Simulation summary

We ran HSE06 on the P_i defect in macedonite (lead titanate) (remark: a lower state may be missing; an unsure finite-size correction; the host's gap is unsure; this method missed its lab check) and found that its (5+/3+) CTL above the VBM is 1.35 eV and its (5+/3+) CTL below the CBM is 1.80 eV.
We ran HSE06 on C_S substitutional impurity in unsupported Janus monolayer WSSe with 2H structure (remark: such values missed their lab check) and found that its (+/0) CTL above the VBM is -0.24 eV, its donor ionization energy (+/0) is 2.47 eV, its defect level ε(+1/0) with respect to the vacuum level is -6.05 eV, its acceptor ionization energy (0/-) is 1.41 eV, its (0/-) CTL below the CBM is 0.83 eV and its defect level ε(0/-1) with respect to the vacuum level is -4.40 eV.
When the Be_B defect in zincblende boron phosphide is calculated with r2SCAN with HSE06 band edges (remark: may be too deep; only probably shallow; this method missed its lab check), the acceptor ionization energy (0/-) is 0.21 eV and the (0/-) CTL below the CBM is 1.75 eV.
When Ru on As's site in α-As2Te3 (C2/m) (on the 4i site with 6 Te neighbours at a mean 2.87 Å) is calculated with DD-RSH-CAM (remark: spin-orbit coupling matters here, and is left out; less sure for a partly filled d or f shell; this method missed its lab check), the acceptor ionization energy (0/-) is 0.23 eV and the (0/-) CTL below the CBM is 0.37 eV.
We ran r²SCAN on the F_i defect in monoclinic zirconia (total magnetic moment 2 μB for q = +1 and 1 μB for q = 0, metastable configuration at q = 0) (remark: the same atoms are lower as another defect; the host itself traps this carrier about as well; this method missed its lab check) and found that its (+/0) CTL above the VBM is 0.03 eV and its donor ionization energy (+/0) is 4.12 eV.
We ran r2SCAN with HSE06 band edges + a hydrogenic model with r2SCAN's band mass on the W_In defect in wurtzite indium nitride (remark: an unsure finite-size correction; spin-orbit coupling matters here, and is left out; less sure for a partly filled d or f shell; this method missed its lab check) and found that its (3+/2+) CTL above the VBM is 0.63 eV, its (3+/2+) CTL below the CBM is 0.05 eV, its (2+/+) CTL above the VBM is 0.66 eV, its (2+/+) CTL below the CBM is 0.02 eV, its (+/0) CTL above the VBM is 0.67 eV and its donor ionization energy (+/0) is 0.01 eV.
We ran dielectric-dependent range-separated hybrid r2SCAN on H_ad–Fe_W complex, free-standing 2H-phase WS2 single layer (remark: a charge is only barely stable; such values missed their lab check) and found that its (-/2-) CTL above the VBM is 2.89 eV, its (-/2-) CTL below the CBM is 0.04 eV and its defect level ε(-1/-2) with respect to the vacuum level is -3.55 eV.
When the Nb_Si defect in β-silicon nitride (net spin moment: 2 μB for charge -1, 1 μB for charge -2) is calculated with HISS (remark: this method missed its lab check), the (-/2-) CTL above the VBM is 5.90 eV and the (-/2-) CTL below the CBM is 0.73 eV.
When the C_O–N_O complex in beta-gallium oxide (ground-state configuration in each charge state) is calculated with DD-r2SCAN (remark: not checked against measurements), the (3+/+) CTL above the VBM is 3.07 eV, the pressure coefficient of the (+3/+1) charge transition level with respect to the valence band edge is -11 meV/GPa and the pressure derivative of the (+3/+1) level depth below the conduction-band minimum is 56 meV/GPa.
We ran DD-RSH-CAM on the P_Ga defect in CuAu-ordered AlGaAs2 (P-4m2, no. 115) (ordered phase of the alloy) and found that its (2+/+) CTL above the VBM is 0.82 eV, its (2+/+) CTL below the CBM is 1.22 eV, its (+/0) CTL above the VBM is 1.14 eV, its donor ionization energy (+/0) is 0.89 eV, its acceptor ionization energy (0/-) is 1.78 eV and its (0/-) CTL below the CBM is 0.25 eV.
When the Al_As defect in zincblende aluminum arsenide (F-43m, no. 216) (ground-state configuration in each charge state) is calculated with r²SCAN (remark: not checked against measurements), the (+/0) CTL above the VBM is 0.54 eV, the pressure coefficient of the (+1/0) charge transition level with respect to the valence band edge is -7 meV/GPa and the pressure derivative of the (+1/0) level depth below the conduction-band minimum is -13 meV/GPa.
When the Ag_i defect in wurtzite aluminum nitride is calculated with r2SCAN with HSE06 band edges (remark: a lower state may be missing; less sure for a partly filled d or f shell; an unsure finite-size correction; the host's gap may be too narrow), the (2+/+) CTL above the VBM is 0.62 eV and the (2+/+) CTL below the CBM is 4.97 eV.